Calculations on interstitial N at the Σ3 (112)[1-10] symmetric tilt grain boundary in L12 Al3Sc (1.64 nm² per solute atom) with r2SCAN (remark: not checked against measurements) yield a minimum segregation energy over all sites, referenced to an interstitial site in bulk Al3Sc (negative = attractive) of -0.98 eV. Calculations on Al3Sc(111)/WC-type TaN(0001) CSL heterointerface (Ta-terminated TaN) with interstitial O (preferred interstitial site, one solute in every 0.87 nm², 1:4 surface cells coincident, 0° twist, TaN lattice strained by -1.6% and -1.6%) with r2SCAN (remark: not checked against measurements; an idealized interface, with no sites tried inside the TaN) yield a ΔE for moving the solute from an interstitial site in bulk Al3Sc to the segregation site (negative = downhill) of -0.21 eV.